Formula  Space group  System  Functional  Remark  Result
Sn(tBu)(NMe2)3 adsorbed on bare Cu(111)  -  undissociated, 0.67 molecules/nm²  r²SCAN+rVV10  partly dissociated, with a bond stretched by over 18%; at best metastable, as a reacted form is lower in r2SCAN+rVV10  slab deformation energy 0.37 eV; E_def(adsorbate) 3.25 eV; E_int between the deformed adsorbate and surface -5.58 eV; non-local dispersion part of the adsorption energy -1.22 eV
wolfram (W)  Im3̄m  vacancy-mediated jump of one Pd solute atom into an adjacent vacant W site, jump distance 2.74 Å, fractional displacement (0.5, 0.5, 0.5)  RPBE + a wind-force scattering model  the same calculation in r2SCAN missed its lab check; its sign is often wrong in transition metals  electron-wind parameter K = ρZ_wind for I ∥ jump vector, counted negative when the wind drives the atom along the electron flow -232 uOhm cm
an adlayer of atomic Mo on Si-terminated tetragonal MoSi2(112)  -  1.24 nm² cell  r²SCAN+rVV10//rev-vdW-DF2  not checked against measurements; the surface itself rearranges; lies above a mixture of thinner and denser layers in rev-vdW-DF2; may be far too high, as forms that rebuild the surface were set aside  average formation energy per adsorbed species at 14.5 per square nanometre, referred to solid molybdenum 0.67 eV
anatase titanium(IV) oxide  I4₁/amd  point defect Agᵢ  DD-RSH-CAM  a further charge may be stable; a lower state may be missing; this method missed its lab check  most positive stable charge state 3 e; q_min (lowest stable charge state) 0.00 e
methylated a-SiO₂ representing SiOCH, with surface densities of 2.8 nm⁻² for Si-CH₃ and 1.4 nm⁻² for OH  -  H2 adsorbed on a full inhibitor layer of acetic acid (bound by AcOH + OH* → C2H3O2* + H2O; 0.7 per nm²), surface cell area 1.45 nm², p = 10 Pa  transition-state theory on optB88-vdW//r²SCAN+rVV10  r2SCAN+rVV10 missed its lab check on layers' densities and losses; one patch of a glass that a learned potential made; the slab may have a lower form  log10 of the fractional coverage of physisorbed or chemisorbed intact molecules in equilibrium with the gas at 250 °C, not counting reactions -7.1
clean (110) surface of molybdenum  -  MoCl5 adsorbed on a full inhibitor layer of acetic acid (bound by AcOH → C2H3O* + O* + ½ H2; 3.9 per nm²), less one molecule per cell,, 1.54 nm² of surface per supercell  optB88-vdW//r²SCAN+rVV10  not checked against measurements  molecular adsorption energy (negative if bound) -3.27 eV
atomic I on Si-terminated PtSi(011) (axes b < a < c)  -  -  RPBE//rev-vdW-DF2  the same calculation in rev-vdW-DF2 missed its lab check on binding energies  harmonic-oscillator adsorption free energy at 10 Pa, 200 °C -1.32 eV; harmonic-oscillator adsorption free energy at 10 Pa, 300 °C -1.12 eV; harmonic-oscillator adsorption free energy at 10 Pa, 400 °C -0.91 eV
OH-terminated amorphous HfO₂ (6.7 OH nm⁻²)  -  reaction OH* + FC6H4NH2 → C6H5FN* + H2O, 1.19 nm² of surface per supercell  rev-vdW-DF2//r²SCAN+rVV10  r2SCAN+rVV10 missed its lab check on barriers; a lower path may exist; one patch of a glass that a learned potential made  activation barrier from the adsorbed state 1.01 eV; transition-state energy relative to the separated reactants -0.18 eV